Simulation summary

oxygen vacancy in amorphous In–Ga–Zn–O (In:Ga:Zn = 3:2:1), averaged over O sites coordinated by 1 In, 2 Ga and 1 Zn by r2SCAN (remark: a learned potential made the glass; not checked against measurements) -> energy relative to the average O site (charge +2) 0.03 eV
aqueous reaction HF + C6H15FSi4 (SMILES F[Si]12C[SiH]3C[SiH](C[SiH](C3)C1)C2) → C6H16F2Si4 (SMILES C[SiH]1C[SiH]2C[SiH](C1)C[Si](F)(F)C2), solutes in molecular (undissociated) form, 1 M in pure water, implicit solvation only by r²SCAN-D4/SMD//B3LYP-D4 (remark: checked against only a few measurements; the continuum hydrates HF too weakly) -> Gibbs energy of reaction at 25 °C -104.1 kJ/mol
gas-phase dissociation SiH3(StBu) → SiH3 + StBu by r²SCAN-D4//ωB97X-D3(BJ) (remark: not checked against measurements) -> bond dissociation energy at 0 K 3.42 eV
cubic TiN (space group Fm-3m), uniaxial strain εzz, z ⊥ (111), εxx = εyy = εxy = 0 by PBEsol -> true tensile stress (at 1.2% tensile strain) 6.30 GPa, true tensile stress (at 3% tensile strain) 15.2 GPa, true tensile stress (at 6% tensile strain) 28.5 GPa, true tensile stress (at 9% tensile strain) 40.4 GPa, true tensile stress (at 12% tensile strain) 50.9 GPa
tetragonal (P42/nmc) HfO2 with Sb on 18.8% of the cation sites and compensating vacancies on 4.69% of the O sites, stress-free, one quasi-random Hf26Sb6O61 cell by r²SCAN+rVV10 (remark: the tetragonal cell is distorted, and is tetragonal only on average) -> effective coordination number of Sb 3.8, mean bond length of Sb 2.084 Å, effective coordination number of Hf 6.4, mean bond length of Hf 2.127 Å, effective coordination number of O 3.2, mean bond length of O 2.124 Å
gaseous NiCl2, name: nickel dichloride by binary-encounter-Bethe (BEB) theory on Hartree-Fock orbitals with an ωB97M-V threshold (remark: not checked against measurements; Hartree-Fock's electronic state may differ from DFT's) -> peak total electron-impact ionization cross section 8.80 Å², electron energy at the peak of the ionization cross section 75 eV
non-defect O atom near the interface of a-In3GaZn2O8 with an a-Al2O3 overlayer, 4.2 Å into the amorphous In3GaZn2O8 from interface 2, total charge +1, reaction: O-H → H on another O, sought towards the channel's middle by HSE06 (remark: one path at one site in one model; the products have a lower arrangement; not checked against measurements) -> reverse barrier 0.48 eV, reaction energy (final less initial state) -0.27 eV
hexagonal TiB2 (space group P6/mmm), glide by [0001] on the (11-20) slip plane, slip between atomic layers separated by 1.51 Å by PBEsol on r²SCAN geometries (remark: not checked against measurements) -> unstable stacking fault energy (also relaxed sideways) 4670 mJ/m²